HSE06 on r2SCAN geometries predicts that an O atom (bonded to 1 Ga and 2 Zn; 3.45 Å from the defect) at an O vacancy (charge +2; the missing O was bonded to 1 Ga and 2 Zn; nearest metals Zn at 2.3 Å, Ga at 2.3 Å, Ga at 3.0 Å, Zn at 3.2 Å and Ga at 3.8 Å) in a-InGaZnO$_4$ (low density, 5.53 g/cc) (remark: such values missed their lab check; a learned potential made the glass; includes a lasting rearrangement of the glass; the sign means little, as η is near 1) has a quadrupole coupling C_Q of ¹⁷O of -5.57 MHz.